Computed values

HSE06 predicts that tin on the gallium site in Ca2InGaN2 (#99) (substituted fraction x = 1/4) has a ΔE_sub of 0.7 eV.

HSE06 gives Hf substituting for Al (6-fold site) in δ-Pd2Al3 (P-3m1) (1 in 27) (remark: doubtful: it includes the strain energy of another functional's geometry) a ΔE_sub of 1.1 eV.

HSE06 predicts that arsenic on the sulfur site (site 2 of 6) in Pb3Cd5S6Te2 (#8) (substituted fraction x = 1/12) (remark: doubtful: it includes the strain energy of another functional's geometry) has a ΔE_sub of 2.1 eV.

r2SCAN predicts that cobalt on the iron site in V4FeGe3 (#15) (substituted fraction x = 1/4) (remark: doubtful: the cells may be in different spin or electronic states, so their differences needn't come from the stated change) has a ΔE_sub of 0.0 eV.

MS-PBEl predicts that arsenic on the silicon site (8-fold site) in ScRh3Si7 (#167) (substituted fraction x = 1/28) (remark: doubtful: it includes the strain energy of another functional's geometry) has a ΔE_sub of 0.8 eV.

PBEsol gives tin on the gallium site in YCu3Ga2 (#191) (substituted fraction x = 1/12) a ΔE_sub of 0.7 eV.

PBEsol predicts that germanium on the aluminum site (site 1 of 2) in Ga3Al2BAs6 (#156) (substituted fraction x = 1/6) has a ΔE_sub of 1.5 eV.

MACE-MPA-0 (machine-learned potential) predicts that nickel on the gold site in AuSb2S2 (#2) (substituted fraction x = 1/6) (remark: doubtful: it includes the strain energy of another functional's geometry) has a ΔE_sub of -0.3 eV.

PET-OMat-S (machine-learned potential) gives aluminum on the manganese site in TlCuMnSe2 (#119) (substituted fraction x = 1/5) (remark: not the ground state) a ΔE_sub of -0.5 eV.

MACE-MPA-0 (machine-learned potential) gives Ag substituting for Rh (site 1 of 2) in Rh2CoAl4 (P4/mmm) (1 in 8) a ΔE_sub of 2.4 eV.

PET-OMAD-S (machine-learned potential) gives phosphorus on the tellurium site (site 1 of 2) in SnPtS3Te (#8) (substituted fraction x = 1/4) (remark: doubtful: it includes the strain energy of another functional's geometry) a ΔE_sub of 0.5 eV.

r²SCAN+D3(BJ) predicts that tellurium on the selenium site in Hf2SnS4Se2 (#164) (substituted fraction x = 1/8) has a ΔE_sub of 0.8 eV.

SOGGA gives Se substituting for S in CuBS2 (I-42d) (1 in 16) (remark: doubtful: it includes the strain energy of another functional's geometry) a ΔE_sub of 0.7 eV.

r²SCAN+SOC predicts that lanthanum on the barium site in BaCd2 (#74) (substituted fraction x = 1/8) (remark: doubtful: it includes the strain energy of another functional's geometry) has a ΔE_sub of 0.1 eV.

vdW-DF3-opt1 predicts that bromine on the carbon site in rocksalt HfC (#225) (substituted fraction x = 1/16) (remark: doubtful: it includes the strain energy of another functional's geometry) has a ΔE_sub of 2.4 eV.

PBEsol predicts that aluminum on the platinum site (next to 8 Cr and 4 Pt) in Cr5Pt3 (#65) (substituted fraction x = 1/12) (remark: doubtful: the cells may be in different spin or electronic states, so their differences needn't come from the stated change) has a ΔE_sub of -0.1 eV.

PBEsol+D3(BJ) gives mercury on the cadmium site (site 5 of 6) in Cd6SSe2Te3 (#8) (substituted fraction x = 1/18) (remark: doubtful: it includes the strain energy of another functional's geometry) a ΔE_sub of 0.6 eV.

N12 gives Sr substituting for Ba in BaPtPdAl2 (Cmme) (1 in 6) (remark: doubtful: it includes the strain energy of another functional's geometry) a ΔE_sub of -0.3 eV.

PET-OMat-S+D3(BJ) (machine-learned potential) predicts that zinc on the silver site in AgAl3As2Te2 (#115) (substituted fraction x = 1/4) has a ΔE_sub of 0.0 eV.

r²SCAN+SOC predicts that tin on the zirconium site in Zr2Ti2VN5 (#166) (substituted fraction x = 1/8) (remark: doubtful: the cells may differ in a second way, such as a distortion that only some of them made, so their differences needn't come from the stated change) has a ΔE_sub of 6.5 eV.

LDA predicts that carbon on the oxygen site in anti-ThCr2Si2-type La2BiO2 (substituted fraction x = 1/10) (remark: doubtful) has a ΔE_sub of 9.2 eV.

r²SCAN+SOC gives silicon on the germanium site in Sc4Ir7Ge6 (#229) (substituted fraction x = 1/12) a ΔE_sub of -0.6 eV.

PBEsol+D3 predicts that indium on the silicon site in Mg3ZnSi2O8 (#164) (substituted fraction x = 1/6) (remark: doubtful: it includes the strain energy of another functional's geometry) has a ΔE_sub of 7.0 eV.

HSE06 predicts that germanium on the gallium site in CsGaS3 (#14) (substituted fraction x = 1/8) (remark: doubtful: it includes the strain energy of another functional's geometry) has a ΔE_sub of 2.3 eV.

AM05 gives phosphorus on the carbon site (6-fold site) in CsC (#62) (substituted fraction x = 1/16) (remark: doubtful: it includes the strain energy of another functional's geometry) a ΔE_sub of 0.1 eV.

PBEsol predicts that C substituting for N (4-fold site) in Ta4N5 (I4/m) (1 in 20) has a ΔE_sub of 1.9 eV.

PET-OMat-S+D3(BJ) (machine-learned potential) gives Al substituting for In (4-fold site) in Ba2In2O5 (Ima2) (1 in 8) a ΔE_sub of -3.8 eV.

PET-OMat-S (machine-learned potential) predicts that arsenic on the phosphorus site in Ti4P3 (#220) (substituted fraction x = 1/12) has a ΔE_sub of 0.7 eV.

rMS-RPBEl gives sodium on the molybdenum site in α-MoB2 (substituted fraction x = 1/18) (remark: doubtful: it includes the strain energy of another functional's geometry) a ΔE_sub of 0.9 eV.

PBEsol predicts that gallium on the indium site in BaCu2In (#166) (substituted fraction x = 1/8) has a ΔE_sub of -0.2 eV.

r2SCAN predicts that manganese on the scandium site in Sc6MoO12 (#148) (substituted fraction x = 1/18) has a ΔE_sub of 4.7 eV.

PBEsol predicts that S substituting for O in NaO (P63/mmc) (1 in 16) has a ΔE_sub of 0.7 eV.